Calculated properties

hexagonal Ti [P6₃/mmc], Ar at a vacancy trap site, vacancies in equilibrium, under 1 bar of Ar, if no compound forms; r²SCAN+rVV10 on rescaled r²SCAN geometries (remark: not checked against measurements); log₁₀ solubility of Ar (Ar/host atomic ratio) at 100 °C: -83.6; log₁₀ solubility of Ar (Ar/host atomic ratio) at 400 °C: -48.6; log₁₀ solubility of Ar (Ar/host atomic ratio) at 800 °C: -32.3